First-principles data

compound; method; remark; result
the reaction CH3CCH* → CH2CCH* + H* on Mo(321); harmonic transition-state theory on rev-vdW-DF2; this method missed its lab check on barriers; "log10(k_1/s⁻¹), forward step, T = 200 °C 8.5; log10(k_1/s⁻¹), forward step, T = 300 °C 9.3; log10(k_1/s⁻¹), forward step, T = 400 °C 9.8; log10(k_rev/s⁻¹) at 300 °C, per site at unit coverages 6.4; log10 of the reaction probability per incident gas molecule at 300 °C 0.0"
the reaction cyclo[CH2CH2CH2CH2CH]* → cyclo[CH2CH2CH2CHCH]* + H* on Al/Co-terminated CoAl(110); harmonic transition-state theory on r2SCAN+rVV10//rev-vdW-DF2; "the same calculation in rev-vdW-DF2 missed its lab check on barriers; the slab's lower magnetic state isn't used"; "log10(k_1/s⁻¹), forward step, T = 200 °C 13.0; log10(k_1/s⁻¹), forward step, T = 300 °C 13.1; log10(k_1/s⁻¹), forward step, T = 400 °C 13.1; log10(k_rev/s⁻¹) at 300 °C, per site at unit coverages 3.9"
reaction RuCp2* + O* → Ru(cyclo[CCHCHCHCH])(Cp)* + OH* on Ru(10-15); harmonic transition-state theory on rev-vdW-DF2; "this method missed its lab check on barriers; a lower minimum lies just before the saddle"; "200 °C forward rate constant per site at unit coverages, log10(k/s⁻¹) 3.3; 300 °C forward rate constant per site at unit coverages, log10(k/s⁻¹) 5.0; 400 °C forward rate constant per site at unit coverages, log10(k/s⁻¹) 6.2"
CH3NCH2(ads) → CH3NCH(ads) + H(ads) on Al-terminated Al3Ti(110); harmonic transition-state theory on r2SCAN+rVV10//rev-vdW-DF2; the same calculation in rev-vdW-DF2 missed its lab check on barriers; "log10(k_1/s⁻¹), forward step, T = 200 °C 8.8; log10(k_1/s⁻¹), forward step, T = 300 °C 9.6; log10(k_1/s⁻¹), forward step, T = 400 °C 10.2; log10(k_rev/s⁻¹) at 300 °C, per site at unit coverages 10.0; log10 of the reaction probability per incident gas molecule at 300 °C 0.0"